Simulation summary

Within TASK, a near-interface oxygen vacancy in the a-HfO2/a-SiO2 stack with 2 Al substituted for 2 Hf next to the vacancy (distance from interface 1 into the amorphous HfO2: 1.2 Å) (remark: one site in one model; one charge is only metastable; the glass itself may hold the carrier; a nearby site is lower; a lower state of another sort isn't counted; includes a wider rearrangement of the stack; involves a charge at which the stack's own anions bond to each other; the same calculation in HSE06 missed its lab check) is found to have a (+2/0) charge transition level above the a-HfO2 VBM of -0.52 eV.

interstitial O near the interface of amorphous HfO2 on amorphous Al2O3 (5.5 Å into the amorphous Al2O3 from interface 1, bonded to 1 Al + 1 O at charge +1, bonded to 3 Al at charge -2) was studied in HISS (remark: one site in one model; a metastable level in HSE06; not converged with the cell's size; the same calculation in HSE06 missed its lab check), where its (-1/-2) charge transition level above the a-HfO2 VBM equals 2.12 eV.